Calculated properties

Formula & Symmetry & System & Method & Remark & Result \\
\hline
surface reaction SiClI$_2$(ads) → SiClI(ads) + I(ads) on C49-TiSi$_2$(021) with Si termination (lattice parameters a < c < b) & - & - & optB88-vdW//rev-vdW-DF2 & not checked against measurements; the surface itself rearranges; an adsorbate has partly split & reaction energy at infinite separation of the adsorbed species -0.61 eV \\
wurtzite AlN with Lu on 8.33% of the cation sites & - & stress-free, one quasi-random Al44Lu4N48 cell, uniform polarization reversal through the layered hexagonal structure & r2SCAN+rVV10 & - & average displacement of the anions with respect to the cations 1.161 Å; effective charge of an anion over its travel -2.98 e \\
dissociative electron ionisation of an isolated NbCl$_2$ molecule into NbCl⁺, atomic chlorine and 2 outgoing electrons & - & - & CCSD(T)//ωB97X-D3(BJ) & not checked against measurements & thermochemical threshold at 0 K 12.26 eV \\
α-Al$_2$O$_3$ & - & W incorporated on the Al sublattice, lowest-energy structure taken separately for each charge & HSE & not checked against measurements & (2+/+) charge transition level above the VBM 3.16 eV; ∂(ε(+2/+1) − E$_{VBM}$)/∂P -4 meV/GPa; pressure dependence of the (+2/+1) level depth below E$_C$, d(E$_C$ − E$_T$)/dP 55 meV/GPa \\
the gas-phase reaction Al(CH3)3 → Al(CH2)(CH3) + CH4 & - & - & ωB97M-V//PBE0-D3(BJ) & not checked against measurements & reaction enthalpy Δ$_r$H at T = 298 K 261.3 kJ mol⁻¹ \\
ZnGaInO$_4$ & #10 & Al incorporated on the Ga sublattice neighboring Si incorporated on the Ga sublattice, Ga and Zn ordered in rows, charge +1, C1 but nearly Cs symmetry, local vibrational mode: the highest of 6, mainly a stretch of O-Si & PBEsol at r2SCAN's lattice & its lab check passed, but had no case like this & harmonic vibrational frequency 871 cm⁻¹ \\
GaN & - & As incorporated on the N sublattice neighboring B incorporated on the Ga sublattice, lowest-energy structure taken separately for each charge & HSE & not checked against measurements & hydrostatic strain-induced shift in formation energy for charge state q = 0 at ΔV/V = -1.5% 81 meV; hydrostatic strain-induced shift in formation energy for charge state q = 0 at ΔV/V = +1.5% -81 meV; formation enthalpy change of the defect in charge state 0 with -2% equibiaxial strain in the (001) plane 176 meV; formation enthalpy change of the defect in charge state 0 with +2% equibiaxial strain in the (001) plane -179 meV; formation energy at -1% strain under [100] uniaxial stress relative to the unstrained crystal, charge state 0, energetically most favourable orientation -10 meV; formation energy at +1% strain under [100] uniaxial stress relative to the unstrained crystal, charge state 0, energetically most favourable orientation -50 meV \\
gas-phase dissociative ionization e⁻ + ZrCl2(OtBu) → ZrCl(OtBu) + Cl⁺ + 2 e⁻ & - & - & B2GP-PLYP-D3(BJ)//ωB97X-D3(BJ) & not checked against measurements; a ground state's spin is unsure & thermochemical threshold at 0 K 18.32 eV \\
amorphous SiO2 with 4.1 Si-CH3 per nm² & - & surface O atom (bonded to 2 Si, and to Al of the adsorbate; 1.5 Å below the adsorbate-free surface's top heavy atom) beside intact adsorbed AlMe3, coverage 0.69 per nm² & PBEsol ΔSCF on r2SCAN+rVV10 geometries & its lab check passed, but had no case like this; one small patch, and a learned potential made the glass; at best metastable, as a reacted form is lower & O 1s BE (vs. E$_{vac}$ of the adsorbate-free surface, one-point calibration to experiment) 537.80 eV; O 1s core-level shift with respect to the substrate line 0.49 eV \\
gas-phase reaction MoCl5 + SiF(OH)(OSiH3)2 → Mo(OSiF(OSiH3)2)Cl4 + HCl & - & second reactant: a molecular model of a silanol beside a fluoride; surface modeled: silica & r2SCAN-D4//ωB97X-D3(BJ) & not checked against measurements & ΔH‡(298 K) relative to separated reactants on the doublet surface -5.3 kJ mol⁻¹ \\
the aqueous reaction NH2OH + Zn(OH)(OZn(OH)(H2O)2)(H2O)2 → Zn(OH)(ONH2)(H2O)2 + Zn(OH)2(H2O)2 & - & undissociated molecules at 1 mol/L in pure water, no explicit solvent & DLPNO-CCSD(T)/CBS//B3LYP-D4 plus ωB97M-V/SMD solvation & checked against only a few measurements & reaction free energy at 25 °C 43.3 kJ mol⁻¹ \\
splitting of a free SbHCl molecule into neutral SbCl and H fragments & - & - & PBE0-D3(BJ)//ωB97X-D3(BJ) & not checked against measurements & 0 K bond dissociation energy 2.45 eV \\
reaction Mo((CH3)3CN)2(N(CH3)2)2(g) + 2 SiH4(g) → MoSi2(s) + 2 CH3C(CH2)CH3(g) + 2 CH3NCH2(g) + 6 H2(g) + N2(g) & - & - & rev-vdW-DF2 & this method missed its lab check, putting depositions too far uphill & reaction energy from total electronic energies 2.15 eV; Δ$_r$G at 200 °C, p$_i$ = 1 bar for every gas -3.83 eV; Δ$_r$G at 300 °C, p$_i$ = 1 bar for every gas -4.90 eV; Δ$_r$G at 400 °C, p$_i$ = 1 bar for every gas -5.98 eV \\
reaction Mo(PhEt)2* → Mo(cyclo[C(CHCH3)CHCHCHCHCH])(PhEt)* + H* on Mo(110) & - & PhEt: ethylbenzene & harmonic transition-state theory on optB88-vdW//rev-vdW-DF2 & the same calculation in rev-vdW-DF2 missed its lab check on barriers & log₁₀ of the forward rate constant k$_f$ (s⁻¹) at 200 °C 9.9; log₁₀ of the forward rate constant k$_f$ (s⁻¹) at 300 °C 10.5; log₁₀ of the forward rate constant k$_f$ (s⁻¹) at 400 °C 11.0; base-10 logarithm of the per-site reverse rate constant in s⁻¹ at 300 °C and unit coverages -18.8; log10 of the reactive uptake coefficient per gas-surface collision at T = 300 °C 0.0 \\
combined attack of HF and H$_3$O⁺ on a Si(OSiH$_3$)(OH)$_2$-OSiH$_3$ cluster representing SiO$_2$ with Si–O bond rupture in aqueous medium & - & 3 more waters included explicitly, 1 mol dm⁻³ etchant with its components already associated, proceeds associatively, not by the lowest path found & PBE0-D3(BJ)/SMD//B3LYP-D4 & this method missed its lab check & Gibbs free energy barrier at 25 °C (largest rise from the reactants or any preceding minimum) 72.4 kJ mol⁻¹ \\
TiO$_2$(001) (anatase, hydroxylated, terminal OH at 4.7 nm⁻²) & - & F atom (in C2F3O2; bonded to C; one of 3 alike) of the adsorbed product of the step OH* + CF3COOH → O2CCF3* + H2O, coverage 0.78 × 10¹⁴ cm⁻² & r2SCAN on r2SCAN+rVV10 geometries & the real surface's full reconstruction is left out; the product may have lower forms & ground-state q$_{Bader}$(F) -0.66 e; q$_{Bader}$(F) with the core hole (hole charge included) 0.08 e; adsorbate Bader electron gain in the core-hole state (overstates charge transfer) 0.13 \\